Simulation summary

wolframite-type TaScO4 (P2/c, no. 13), Re_Ta, 1-in-4 replacement by r2SCAN meta-GGA => calculated largest energy gap near the Fermi level 2.070 eV, calculated HOMO-LUMO gap 0.568 eV
tetragonal Au2Nb3 (I4/mmm, no. 139), Y_Au, 1-in-10 replacement by r2SCAN+SOC => substitution energy 0.69 eV
MnAu2Ag6 (P-1) by MACE-MPA-0 (machine-learned potential) => atomic volume 17.7 A^3/atom
monoclinic MoWO6 (Pm, no. 6), freestanding sheet, 1-layer slab by r2SCAN+rVV10 => energy of cleavage 0.43 J m-2
tetragonal SnY5S4 (I4/m, no. 87) by r2SCAN meta-GGA => atomic volume 23.0 A^3/atom
UMoB4 (Cmmm) by DFT-LDA => density of states N(E) averaged over approximately EF ± 0.4 eV 0.801 states/eV per atom, maximum spin magnetic moment on a single atom 0.000 μB
trigonal In6N3PAs2 (P31m, no. 157), (10-10) surface, slab thickness = 5.8 Å by DFT (PBEsol) => ionisation energy 5.07 eV
monoclinic Ga2In3Sc3N8 (C2/m, no. 12), Ga_In^0 (site 2 of 2), calculated in a cell of 48 atoms by r2SCAN+rVV10 => calculated largest energy gap near the Fermi level 1.738 eV, calculated HOMO-LUMO gap 1.738 eV